rhombohedral CrFe3S6 [R-3] by MACE-MPA-0 (machine-learned potential) => E_f -0.42 eV atom⁻¹
monoclinic ordered InSe1.25S0.75 [Cm], ordered, space group Cm, 44% unlike pairs by vdW-DF2 (remark: doubtful: it includes the strain energy of another functional's geometry) => E_f -0.30 eV atom⁻¹
tetragonal Mg4Pt3Hg [P4/mmm] by PBEsol => E_f -0.66 eV atom⁻¹
cubic MgTiNi4 [F-43m] by revTPSS => E_f -0.29 eV atom⁻¹
FeIr3 [I4/mmm] by r²SCAN => E_f -0.09 eV atom⁻¹
triclinic HfSe2I2 [P-1] by r²SCAN+D3(BJ) => E_f -1.12 eV atom⁻¹
Sc3Ru2Pt [P4/mmm] by OFR2 (remark: doubtful: it includes the strain energy of another functional's geometry) => E_f -0.83 eV atom⁻¹
tetragonal SrCoMgGa2 [P4/mmm] by r²SCAN => E_f -0.24 eV atom⁻¹
cubic NbNi2Si [Fm-3m] by RPA@PBEsol (remark: doubtful: it includes the strain energy of another functional's geometry) => E_f -0.30 eV atom⁻¹
monoclinic Hf2Ru3Ni4 [C2/m] by PBEsol => E_f -0.27 eV atom⁻¹
orthorhombic Mo2PtCo5 [Amm2] by LDA (remark: doubtful: it includes the strain energy of another functional's geometry) => E_f -0.14 eV atom⁻¹
rhombohedral Mn3Fe2Ni2 [R3m] by SevenNet-l3i5 (machine-learned potential) => E_f 0.00 eV atom⁻¹
orthorhombic Ta2W6NbCr [Amm2] by r²SCAN => E_f 0.00 eV atom⁻¹
monoclinic ordered Ge0.5Si2Sn0.5C2 [Cm] by PET-MAD-S 1.6 (machine-learned potential) => E_f 0.20 eV atom⁻¹
monoclinic BaCa5O6 [C2/m] by MS2 (remark: doubtful: it includes the strain energy of another functional's geometry) => E_f -2.97 eV atom⁻¹
trigonal U2AsN2 [P-3m1] by HSE06 => E_f -1.62 eV atom⁻¹
trigonal Sn3As2Se6 [P-3] by LAK (remark: doubtful: it includes the strain energy of another functional's geometry) => E_f -0.18 eV atom⁻¹
tetragonal CaCu6As2 [P4/mmm] by revTPSS (remark: doubtful: it includes the strain energy of another functional's geometry) => E_f -0.24 eV atom⁻¹
tetragonal SnBiO4 [I-4m2] by PBEsol => E_f -1.32 eV atom⁻¹
Sr3NiBi2O9 [P-3m1] by r²SCAN => E_f -1.91 eV atom⁻¹
Ca2NiPdO6 [R3] by HSE06 => E_f -1.54 eV atom⁻¹
BaLa2Hg4 [Immm] by AM05 (remark: doubtful: it includes the strain energy of another functional's geometry) => E_f -0.51 eV atom⁻¹
cubic ZnPtSn [F-43m] by PBEsol => E_f -0.45 eV atom⁻¹
full-Heusler TiFe2Ge [Fm-3m] by SevenNet-0 (machine-learned potential) => E_f -0.52 eV atom⁻¹